formula  symmetry  case  method  remark  result
HfO2(-111) (monoclinic, hydroxylated, 2.3 terminal OH nm⁻² + 2.3 bridging OH nm⁻²)  -  Cl atom (bonded to Si, and to Hf of the surface; Cl-Si 2.14 Å, Cl-surface Hf 2.96 Å) of intact adsorbed SiMeCl3, adsorbate coverage of 0.76 per nm²  r²SCAN+rVV10  at best metastable, as a reacted form is lower  vertical distance above the highest heavy atom of the adsorbate-free surface 1.3 Å
reaction 3/2 [Cu(Me-amd)]2(g) + 4 Al(CH3)3(g) → Cu3Al(s) + 3 Al(Me-amd)(CH3)2(g) + 6 CH3(g)  -  Me-amd: N,N'-dimethylacetamidinate  RPBE//rev-vdW-DF2  this method missed its lab check, putting depositions too far uphill  ZPE-uncorrected reaction energy (electronic energies only) 3.93 eV; reaction free energy at 200 °C with each gas at 1 bar 1.11 eV; reaction free energy at 300 °C with each gas at 1 bar 0.61 eV; reaction free energy at 400 °C with each gas at 1 bar 0.12 eV
near-interface oxygen interstitial in HfO2/SiO2/strained Si0.75Ge0.25(001) (lattice-matched in plane to Si)  -  0.9 Å into the amorphous SiO2 from interface 1, the upper (001) face of Si0.75Ge0.25 against SiO2, bonded to 2 Si at charge 0, bonded to 2 Si at charge -2, Fermi level at the VBM of Si0.75Ge0.25, against O2 molecules  HISS  one site in one model; the defect moves or rebonds away from this site; not converged with the cell's size; its depth differs with its charge; not checked against measurements  formation energy, charge state -2 -2.13 eV
otherwise H-saturated 4H-SiC(000-1)  -  reaction H2O(g) → OH* + H* (dissociative adsorption) at two neighbouring top atoms (bare C and bare C), lateral cell area of 0.98 nm²  r²SCAN+rVV10  -  R(O-C) in the transition-state geometry, new bond 3.29 Å; R(H-C) in the transition-state geometry, new bond 1.12 Å; R(O-H) in the transition-state geometry, bond broken 1.82 Å; lower bound on ν_imag at the transition state 55 cm-1
SiO2/4H-SiC(11-20) stack  -  Si vacancy (charge +1; spin moment 1 μB; 3.8 Å into the 4H-SiC from the interface; nearest its centre are C at 0.5 Å, C at 1.7 Å and C at 1.7 Å) in a stack  PBEsol on HSE06 geometries  atoms' shifts narrowly missed their lab check; one small model of the interface; atoms move off their sites  defect-induced initial-state ΔE_B(C 1s) for one atom at a distance of 0.5 Å from the defect center 2.81 eV; defect-induced C 1s BE shift without final-state effects (mean of 2 atoms 1.7 Å from the defect center, lower signed value of the 2 site types there) 1.08 eV; defect-induced C 1s BE shift without final-state effects (one atom 1.7 Å from the defect center, higher signed value of the 2 site types there) 1.20 eV; defect-induced initial-state ΔE_B(Si 2p) for one atom at a distance of 2.9 Å from the defect center 0.37 eV; defect-induced ΔE_B(Si 2p) (initial state, averaged over 5 atoms 3.0 Å from the defect center) 0.43 eV; defect-induced Si 2p BE shift without final-state effects (mean of 2 atoms 3.1 Å from the defect center, lower signed value of the 2 site types there) 0.33 eV
a-SiO2 surface at a coverage of 4.1 F nm⁻²  -  etch step (*O)2SiF2 + H(g) → (*O)SiF2• + *OH (H• breaking the Si-O back bond, from the O side), site with one Si initially coordinated to two F (1.56, 1.58 Å) and two O (1.60, 1.61 Å), cleavage of its 1.61 Å bond, 1.45 nm² surface cell  HSE06-D3(BJ)//r²SCAN+rVV10  not checked against measurements; one patch of a glass that a learned potential made; one site of one small amorphous model; the surface is metastable, as it has a lower form  reactant adsorption energy (negative if bound) -0.02 eV
polar orthorhombic (Pca21) HfO2 with Y on 9.38% of the cation sites and V on 9.38% of the cation sites  -  stress-free, one quasi-random Hf26Y3V3O64 cell  r²SCAN+rVV10  -  effective coordination number of O 3.0; mean bond length around O 2.077 Å
amorphous ternary oxide containing indium and gallium in a mole ratio of 3 to 1  -  In atom (bonded to 5 O; 2.57 Å from the defect) at interstitial H (charge -1; as a hydroxyl; nearest metals In at 2.6 Å, In at 2.6 Å, In at 3.0 Å, In at 3.0 Å and Ga at 3.2 Å)  HSE06 on r²SCAN geometries  such values missed their lab check, which had only other elements; a learned potential made the glass; it may ionize in a larger cell; metals trap two of the electrons, and in HSE06 such forms are almost never as stable as charge +1; includes a lasting rearrangement of the glass  ¹¹⁵In NMR quadrupolar coupling parameter C_Q -222 MHz
non-crystalline In–Ga–Zn oxide with [In]:[Ga]:[Zn] = 3:2:1  -  O atom (neighbours Ga at 1.81 Å (which has 4 O), Ga at 1.87 Å (4 O), Ga at 1.99 Å (5 O); 3.29 Å from the defect) at an O vacancy holding one H (charge +1; as H on metal; the missing O was bonded to 2 In and 1 Ga; nearest metals In at 1.9 Å, In at 2.1 Å, Ga at 2.7 Å, Ga at 3.1 Å and Ga at 3.4 Å)  DFT-r2SCAN  such values missed their lab check; a learned potential made the glass  ¹⁷O C_Q 5.19 MHz; asymmetry parameter η of the electric field gradient tensor 0.42
cubic RuAl  Pm-3m  random distribution of Sb on the Al sublattice, 25.0 defects per 100 lattice sites, i.e. 50% of the Al sublattice  DFT-PBEsol  -  d_min(Al–Al) 2.89 Å; smallest separation between any aluminum atom and its nearest antimony neighbour 2.97 Å; smallest separation between any aluminum atom and its nearest ruthenium neighbour 2.52 Å; d_min(Sb–Sb) 3.04 Å; smallest separation between any antimony atom and its nearest ruthenium neighbour 2.56 Å; d_min(Ru–Ru) 2.99 Å
added Au atom in a-InGaZnO4  -  charge state q = +1, electron chemical potential at midgap, average over the cells' most stable sites  r²SCAN+rVV10 on r²SCAN geometries  not checked against measurements; a learned potential made the glass  E_sol vs. bulk Au 0.23 eV; E_sol vs. isolated Au atom -3.59 eV
β-Ga2O3  -  Ca–Ge complex (Ca_Ga–Ge_Ga), charge +1, spin 1/2, on the Ga site with 4 O at a mean 1.84 Å and the Ga site with 6 O at a mean 2.00 Å, about C1 symmetry, nucleus: O with 2 Ga at 1.91 to 2.07 Å and 1 Ca at 2.31 Å, with the most spin  DFT-HSE06  -  smallest-magnitude principal value of the ¹⁷O hyperfine tensor 71.1 MHz; ¹⁷O A-tensor eigenvalue of intermediate magnitude 74.3 MHz; ¹⁷O A-tensor eigenvalue of largest magnitude -307 MHz; core-polarization contribution to the ¹⁷O isotropic hyperfine coupling constant 107 MHz
an O vacancy near the interface of Al2O3 on GaN(0001)  -  1.1 Å into the amorphous Al2O3 from interface 1, the Ga face, (0001), of GaN against Al2O3  DFT-HSE06  one site in one model; includes a wider rearrangement of the stack; a lower structure may be missing; this method missed its lab check  (+2/0) charge transition level above the VBM of GaN 2.45 eV
rhombohedral LaAlO3  -  Si–vacancy complex (Si_Al–v_O), charge +1, atom: Si with 5 O at 1.81 to 1.83 Å, part of the defect  PBEsol ΔSCF on r²SCAN geometries  such values missed their lab check; the frozen core may make Si's shifts 10 to 20% too large  Si 2p XPS chemical shift vs. Si on the Al site (q = +1) -0.91 eV
orthorhombic TiSi2  Cmcm  freestanding 1.78 nm (001) film, 10-layer slab at 300 K, current in the [1-10] direction  PBEsol on rescaled r²SCAN geometries  not checked against measurements  ballistic conductance per unit width for a Fermi level shift of -0.2 eV 5.81 G₀/nm; ballistic conductance per unit width for a Fermi level shift of -0.1 eV 4.28 G₀/nm; ballistic conductance per unit width for a Fermi level shift of +0.1 eV 2.82 G₀/nm; ballistic conductance per unit width for a Fermi level shift of +0.2 eV 3.81 G₀/nm
non-crystalline In–Ga–Zn oxide with [In]:[Ga]:[Zn] = 3:1:1  -  O atom (bonded to 3 In and 1 Ga; 3.48 Å from the defect) at interstitial H (charge -1; as a hydroxyl; nearest metals Ga at 2.4 Å, Zn at 2.5 Å, In at 2.6 Å, In at 2.8 Å and In at 2.9 Å)  DFT-r2SCAN  such values missed their lab check; a learned potential made the glass; it may ionize in a larger cell; metals trap two of the electrons, and in HSE06 such forms are almost never as stable as charge +1; includes a lasting rearrangement of the glass; the sign means little, as η is near 1  ¹⁷O C_Q -1.57 MHz; asymmetry parameter η of the electric field gradient tensor 0.94
adsorbed CH3C(CH3)NCHCH on Al-terminated Ni2Al3(10-11)  -  -  rev-vdW-DF2  -  shortest C–Al bond length between adsorbate and surface 2.08 Å; shortest N–Al bond length between adsorbate and surface 1.89 Å; longest C-C bond length in the adsorbate 1.53 Å; longest C-N bond length in the adsorbate 1.50 Å
interstitial O atom in the vicinity of the a-ZrO2/a-Al2O3 interface  -  distance to interface 2 = 3.2 Å, in a-ZrO2, CN(O) = 2 at q = +2, CN(Zr) = 3 at q = -2  DFT-HSE06  one site in one model; this method missed its lab check; includes rebonding  energy of the vertical +1 → 0 charge transition level measured from the valence band edge of amorphous ZrO2 3.32 eV; E_rel (q: +1 → 0, after the vertical transition) 2.08 eV; mass-weighted displacement ΔQ between charge states +1 and 0 22.6 amu^½ Å
Ga vacancy near the SiO2/Al0.25Ga0.75N interface, polar faces  -  0.8 Å into the Al0.25Ga0.75N from interface 1, the metal face, (0001), of Al0.25Ga0.75N against SiO2, at a site bonded to 3 N + 1 O  DFT-HSE06  one site in one model  integrated spin density in charge state -2 1 μB; shortest distance between neighbouring atoms across the vacancy, O-N, charge state -2 2.72 Å; peak single-atom spin from Hirshfeld population analysis, on N, in the -2 charge state 0.74 μB
homogeneous gas-phase silylation step Ta(CH3)3Cl2 + Si2H6 → Ta(SiH3)(CH3)2Cl2 + SiH3CH3  -  -  ωB97M-V//ωB97X-D3(BJ)  not checked against measurements  Δ_rH(298 K) -4.3 kJ mol⁻¹; Gibbs free energy change for the reaction at 100 °C and 1 bar -7.9 kJ mol⁻¹; Gibbs free energy change for the reaction at 200 °C and 1 bar -8.9 kJ mol⁻¹; Gibbs free energy change for the reaction at 300 °C and 1 bar -9.8 kJ mol⁻¹; Gibbs free energy change for the reaction at 400 °C and 1 bar -10.7 kJ mol⁻¹
Ru(CO)4_ads → Ru(CO)3_ads + CO_ads on the Ru(0001) slab (areal density of preadsorbed CO = 7.9 nm⁻²)  -  lateral cell area: 1.02 nm²  harmonic transition-state theory on rev-vdW-DF2  this method missed its lab check on clean surfaces' barriers; a ligand is bound by another atom than usual; only an estimate, as no saddle converged; may be too fast, as any rise to the separated fragments isn't counted  decadic logarithm of the forward rate coefficient in s⁻¹ at 200 °C 9.6; decadic logarithm of the forward rate coefficient in s⁻¹ at 300 °C 10.1; decadic logarithm of the forward rate coefficient in s⁻¹ at 400 °C 10.5
Si_2O≡Si dangling bond near the Si(001)/SiO2 interface  -  1.2 Å into the Si from interface 1, total charge 0, reaction: Si-F + H2O → Si-OH + HF  r²SCAN + harmonic transition-state theory  one path at one site in one model; only H's modes are counted; no tunnelling; not checked against measurements  KIE (k_H/k_D) of the forward reaction at 125 °C 3.7; KIE (k_H/k_D) of the forward reaction at 400 °C 2.4; factor by which the reverse reaction is faster with hydrogen than with deuterium at 125 °C 2.7; factor by which the reverse reaction is faster with hydrogen than with deuterium at 400 °C 2.0
Si32C16O48H32 supercell representing OSG (SiCOH) with one CH2 bridge per three oxygen bridges  -  reaction Si-C + CH3OH → Si-OCH3 + H-C of one molecule with one Si-C bond, attack at the Si of one SiO3C1 unit, 1.86 Å bond picked for low saddle-point energy, leaving C attached to 2 H and 2 Si at 110°, 110° and 112° to this bond  r²SCAN on r²SCAN+rVV10 geometries  not checked against measurements; the glass is a bond-switching model  E(pre-reaction complex) − E(empty glass) − E(free molecule) -0.18 eV
the reaction Ir(C2H4)2(Cp)* + H* → Ir(C2H4)2* + CpH* on Si-terminated IrSi(011) (axes b < a < c)  -  -  r²SCAN+rVV10//rev-vdW-DF2  the same calculation in rev-vdW-DF2 missed its lab check; the path may rise further; the barrier may be far too high, as the path may not begin at the reactant's lowest pose; only an estimate, as no saddle converged  activation barrier with respect to the separately adsorbed reactants 1.95 eV